Computed values

tetragonal LaScNiO4 (I4mm), at 6 gigapascals; GGA-PBEsol; density of states within about 0.2 eV of the Fermi level 0.258 states/eV per atom; spin polarisation near the Fermi level -59.73 %; largest spin moment on one atom 0.271 μB
trigonal In3PSb2 (P3m1); GGA-PBEsol; density of states within about 0.2 eV of the Fermi level 0.056 states/eV per atom
tetragonal NiAg (P4/mmm), keeping the NiCu lattice; DFT-LDA (remark: doubtful); density of states within about 0.2 eV of the Fermi level 0.807 states/eV per atom
trigonal CrMoN2 (P-3m1); GGA-PBEsol; density of states within about 0.2 eV of the Fermi level 0.654 states/eV per atom; mean Fermi velocity 4.518 10⁵ m/s; shear modulus (Hill average) 251.2 GPa; Young's modulus (Hill average) 617.2 GPa; elastic constant C11 635.4 GPa; elastic constant C12 203.2 GPa
hexagonal titanium(II) sulfide (P-6m2), +1% [0001] uniaxial strain; GGA-PBE (remark: doubtful); density of states within about 0.2 eV of the Fermi level 0.195 states/eV per atom
tetragonal CsV2P2 (I4/mmm); DFT-LDA; density of states within about 0.2 eV of the Fermi level 0.878 states/eV per atom
trigonal AlB3N3Sb (P3m1); GGA-PBE; density of states within about 0.2 eV of the Fermi level 0.110 states/eV per atom
NbWSSe3 (P3m1); GGA-PBE; density of states within about 0.2 eV of the Fermi level 0.446 states/eV per atom